Calculated properties

Within r2SCAN+SOC, Ir₂ZnGa (110) (space group P4/mmm, No. 123) (thickness t = 12.7 Å) is found to have a work function Φ of 5.03 eV.
Within PET-MAD-S 1.6 (machine-learned potential), Cs2Ga3 (space group I4/mmm) is found to have a volume of 31.6 Å³/atom.
The (001) surface of CaAuBiSe3 (space group P21/m) (9.5 Å film) was studied in PBEsol, where its specific surface energy equals 0.29 J/m2.
RbGeF₂Cl (010) (space group P2₁/m, No. 11) (thickness t = 15.0 Å) was studied in HISS, where its VBM depth below vacuum equals 6.94 eV.
Within OFR2, Mg₂YPt₉ (space group P4/mmm, No. 123) is found to have a density of electronic states g(E) within roughly 0.4 eV on either side of the Fermi level of 0.771 states/eV per atom.
A neutral Ni vacancy (VNi) (next to 2 Ag, 1 Au, 3 In and 4 Ni) in Ni₆AuAg₃In₂ (space group P3m1, No. 156) (36-atom host supercell) was studied in HISS, where its density of electronic states g(E) within roughly 0.4 eV on either side of the Fermi level equals 0.404 states/eV per atom.
Within PBEsol, ScGeTaO₆ (100) (space group P4₂nm, No. 102) (thickness t = 9.3 Å) is found to have a VBM depth below vacuum of 7.77 eV.
AlInO₂ (space group I4mm, No. 107) was studied in BLYP, where its calculated E_g equals 1.90 eV.